At the transition-state theory on HSE06-D3(BJ)//r2SCAN+rVV10 level, tetraisopropoxohafnium adsorbed on a full inhibitor layer of bis(dimethylamino)dimethylsilane (bound by SiMe2(NMe2)2 + H* → SiC4H12N* + C2H7N; 1.7 per nm²) on a-HfO2 (6.7 OH/nm²) (1.19 nm² supercell) (remark: not checked against measurements; crowded by its periodic images; one patch of a glass that a learned potential made; with estimated vibrations) shows an Arrhenius E_des for intact molecular desorption at 250 °C of 1.04 eV, a log10 of the rate constant for non-dissociative desorption in s⁻¹ at 150 °C of 7.5, a log10 of the rate constant for non-dissociative desorption in s⁻¹ at 250 °C of 9.9 and a log10 of the rate constant for non-dissociative desorption in s⁻¹ at 350 °C of 11.5. According to transition-state theory on r2SCAN+rVV10, bis(ethylcyclopentadienyl)ruthenium adsorbed on a full inhibitor layer of pentanenitrile (bound by BuCN → C5H8N* + ½ H2; 2.8 per nm²), less one molecule per cell, on clean (100)-oriented TiN surface (1.78 nm² supercell) (remark: not checked against measurements; its electronic state is in doubt; with estimated vibrations) has an Arrhenius E_des for intact molecular desorption at 250 °C of 1.30 eV, a log10(A_des / s⁻¹) for molecular desorption at 250 °C of 18.2, a log10 of the rate constant for non-dissociative desorption in s⁻¹ at 150 °C of 2.8, a log10 of the rate constant for non-dissociative desorption in s⁻¹ at 250 °C of 5.8 and a log10 of the rate constant for non-dissociative desorption in s⁻¹ at 350 °C of 7.8. According to transition-state theory on r2SCAN+rVV10, HfCl4 adsorbed on α-cristobalite SiO2(101) surface with 4.9 OCH3 groups per nm² (1.63 nm² supercell) (remark: not checked against measurements) has an Arrhenius E_des for intact molecular desorption at 250 °C of 0.96 eV, a log10(A_des / s⁻¹) for molecular desorption at 250 °C of 17.1, a log10 of the rate constant for non-dissociative desorption in s⁻¹ at 150 °C of 5.6, a log10 of the rate constant for non-dissociative desorption in s⁻¹ at 250 °C of 7.8, a log10 of the rate constant for non-dissociative desorption in s⁻¹ at 350 °C of 9.3 and a log10 of the rate constant for non-dissociative desorption in s⁻¹ at 450 °C of 10.3. At the transition-state theory on optB88-vdW//r2SCAN+rVV10 level, bis(acetylacetonato)dioxomolybdenum adsorbed on a full inhibitor layer of acetylacetone (enol) (bound by Hacac → C5H7O2* + ½ H2; 2.7 per nm²), less one molecule per cell, on clean (110) facet of W (1.48 nm² supercell) (remark: not checked against measurements; with estimated vibrations) shows an Arrhenius E_des for intact molecular desorption at 250 °C of 4.40 eV, a log10 of the rate constant for non-dissociative desorption in s⁻¹ at 150 °C of -29.6, a log10 of the rate constant for non-dissociative desorption in s⁻¹ at 250 °C of -19.5 and a log10 of the rate constant for non-dissociative desorption in s⁻¹ at 350 °C of -12.8.